DFT results

hybrid DFT (HSE06) run on Hf on Si's site near the interface of monoclinic HfO2(001) on amorphous SiO2, 0.9 Å into the amorphous SiO2 from interface 2, at a site bonded to 4 O (remark: one site in one model; this method missed its lab check) finished: vertical charge-transition level from -1 to 0, measured from the m-HfO2 valence-band maximum = 4.17 eV, relaxation energy after the vertical transition from charge -1 to 0 = 1.41 eV, total mass-weighted displacement, 0/-1 = 4.8 amu^½ Å